{"formula": "SrCaRh2O2", "sg": "Pmmm", "case": "2 + 2 superlattice", "xc": "r2SCAN", "formation energy from the elements [eV per atom]": -1.41}
{"formula": "ordered Sr0.5Ca0.5Ir", "sg": "Pmc21, orthorhombic", "xc": "mBEEF", "remark": "doubtful: it includes the strain energy of another functional's geometry", "formation energy from the elements [eV per atom]": -0.24}
{"formula": "PtRhIn4", "sg": "P4/mmm", "case": "1 + 1 superlattice", "xc": "LDA", "remark": "doubtful: it includes the strain energy of another functional's geometry", "formation energy from the elements [eV per atom]": -0.40}
{"formula": "Ta2Pd5Ir5", "sg": "P2/c, monoclinic", "case": "2 + 2 superlattice", "xc": "PBEsol", "formation energy from the elements [eV per atom]": -0.35}